When Rb₂TeBr₄ (space group I4/mmm) is calculated with DD-PBE0, the calculated Eg is 4.08 eV.
We ran WC on Zr₂AuCd (space group P4mm) and found that its mean atomic volume is 20.2 Å^3/atom.
We ran r2SCAN meta-GGA on IrPdGe₄ (space group P4/mmm) and found that its heat of formation is -0.18 eV per atom.
We ran r2SCAN meta-GGA on MgHF (space group I2₁2₁2₁) and found that its mean electronic dielectric constant ε∞ is 1.604 and its long-wavelength index of refraction (isotropic average) is 1.266.
When AgZn2AlO4 (space group I-42m) is calculated with PET-OMat-S (machine-learned potential), the incompressibility is 121 GPa.
When CsZnAs (space group C2/m) is calculated with PET-MAD-S 1.6+D3(BJ) (machine-learned potential), the frequency of the lowest Γ-point optical mode (negative values denote imaginary frequencies) is 37.65 cm^-1.
We ran GAM on TiSi₃C₄ (space group P3m1) and found that its average electron effective mass is 0.83 m0.
When CoBi2O6 (space group P-31m) (+0.8% uniaxial strain along [0001]) is calculated with PBEsol+DMFT, the highest long-lived on-site d-electron moment in the paramagnetic (PM) phase is 2.828 Bohr magnetons and the maximum instantaneous local moment of a d shell is 2.869 Bohr magnetons.
We ran Stillinger-Weber (force field) on ordered CdS₀.₇₅Se₀.₂₅ (space group Pmm2) and found that its mean atomic volume is 25.5 Å^3/atom.
When Ga₂AlNSb₂ (space group Imm2) is calculated with TASK, the DOS within ~0.2 eV of EF is 0.074 states/eV per atom.
When BaMgAg (space group P6̄m2) is calculated with DFT-LDA, the DOS within ~0.2 eV of EF is 0.661 states/eV per atom and the Fermi-surface average of vF is 5.240 10⁵ m/s.
We ran DFT (PBEsol) on TaAg₂In (space group P4mm) and found that its θD^el is 254.7 K.
When ZnSiPSb (space group Cc) is calculated with DD-r2SCANH, the calculated Eg is 1.46 eV.
We ran HSE06 hybrid DFT on MgYAu₂Cd₂ (space group P3̄m1) (+1% biaxial strain in the (0001) plane) and found that its calculated Eg is 0.00 eV.
When Cs₃Br₂Cl (space group Cmcm) is calculated with r2SCAN+D4, the mean electronic dielectric constant ε∞ is 2.439 and the long-wavelength index of refraction (isotropic average) is 1.562.
We ran DFT (PBEsol) on V₂Ir₃Mg (space group P4/mmm) and found that its mean atomic volume is 14.0 Å^3/atom.